First-principles data

Ge4Se3S (space group P-1), interstitial Si, an ordered alloy, with the pure elements as reservoirs; HSE06 hybrid DFT (remark: a lower state may be missing; not checked against measurements); formation energy with Fermi level in mid gap 2.00 eV; most stable charge with Fermi level in mid gap -2 e; formation energy with Fermi level at valence band top (charge +4) 0.36 eV; formation energy with Fermi level at valence band top (charge +2) 0.59 eV; formation energy with Fermi level at valence band top (charge 0) 2.01 eV; formation energy with Fermi level at valence band top (charge -2) 3.47 eV
amorphous indium gallium zinc oxide with an atomic ratio of In:Ga:Zn = 3:2:1, O atom (bonded to 1 In and 2 Ga; 1.73 Å from the defect) at an O vacancy holding one H (charge +1; as H on metal; the missing O was bonded to 1 In and 2 Ga; nearest metals Ga at 1.7 Å, Ga at 2.1 Å, In at 2.5 Å, Ga at 3.0 Å and Zn at 3.6 Å); r2SCAN meta-GGA (remark: such values missed their lab check; a learned potential made the glass); quadrupole coupling C_Q of ¹⁷O 6.83 MHz; field-gradient asymmetry η 0.39